At the PET-OMat-S (machine-learned potential) level, MgMn$_2$Se$_3$ (Cmcm) (under biaxial strain of -1.5% in the (001) plane) shows an E(ε) − E(0) of 3.288 meV/atom and a ⟨σ$_∥$⟩ (tension positive) of -1.727 GPa.
According to SevenNet-l3i5 (machine-learned potential), WMo$_2$N$_3$ (P-6m2) (under uniaxial strain of -3% in the [0001] direction) has an E(ε) − E(0) of 13.45 meV/atom and an axial stress under uniaxial loading (tensile positive) of -13.66 GPa.
At the PBE+D3(BJ) level, MoSSe (P-3m1) (uniaxial strain ∥ [0001]: +4.5%, transverse dimensions constant) shows an E(ε) − E(0) of 5.217 meV/atom and an axial stress under uniaxial loading (tensile positive) of 1.926 GPa.
At the MACE-MPA-0 (machine-learned potential) level, BaMoP2O8 (C2/m) (+2% uniaxial strain along [001], other dimensions held) shows an E(ε) − E(0) of 1.972 meV/atom and an axial stress under uniaxial loading (tensile positive) of 2.152 GPa.
According to r2SCAN, LiBiTi$_2$O$_6$ (R3) (under biaxial strain of -1% in the (0001) plane) has an E(ε) − E(0) of 2.021 meV/atom and a ⟨σ$_∥$⟩ (tension positive) of -2.865 GPa.
At the revPBE level, NbP (I4$_1$md) (under biaxial strain of +1% in the (001) plane) shows an E(ε) − E(0) of 3.294 meV/atom and a ⟨σ$_∥$⟩ (tension positive) of 3.477 GPa.
At the EAM (force field) level, CoAl (Pmm2) (under uniaxial strain of -0.75% in the [001] direction) (remark: doubtful: it relaxed to a cell whose proportions differ from the given one's by over 8%) shows an E(ε) − E(0) of 0.229 meV/atom and an axial stress under uniaxial loading (tensile positive) of -0.835 GPa.
At the MACE-MPA-0 (machine-learned potential) level, CdSnO$_3$ (C2/m) (-2.4% equibiaxial strain in (100), other strain components zero) shows an E(ε) − E(0) of 10.52 meV/atom and a ⟨σ$_∥$⟩ (tension positive) of -5.453 GPa.